Calculated properties

Crystal, Symmetry, Case, Method, Mean atomic volume [Å3/atom]
YFrSe₂, R3̄m, -, r2SCAN+D3(BJ)-ATM, 33
Bi₂Sb₄As₃Se₃, P1̄, -, r²SCAN, 26
Ti₂Pr₂O₅S₂, I4/mmm, -, MACE-MPA-0 (machine-learned potential), 16
NbNaK₂Se₄, I4̄2m, -, AM05, 30
Ga₆Sb₃Se₂S, C2/m, -, HISS, 21
ordered Mo₀.₇₅W₀.₂₅O₃, P1, -, HISS+SOC, 14
Ni₈Re, I4/mmm, -, PBEsol, 11
CuIrLi₄, I422, -, HSE06, 16
MnCo2FeN, P4/mmm, -, LDA, 10
NiAlPr₂O₆, R3̄, -, r²SCAN, 11
Al₄GaSbAs₄, Imm2, at 6 GPa, GFN1-xTB (tight binding), 21
Ga₃RuCaLi, R3m, +1.5% biaxial strain in the (0001) plane, r2SCAN+SOC, 18
MgLaAg2, R-3m, -, MACE-MPA-0 (machine-learned potential), 25
B₂PAs, P4̄m2, at 4 GPa, r²SCAN, 12
SnMgBaSe₄, P4/nbm, -, PET-OMAD-S+D3(BJ) (machine-learned potential), 28
ZrTi3Ge2, I4mm, -, PET-OMAD-S (machine-learned potential), 17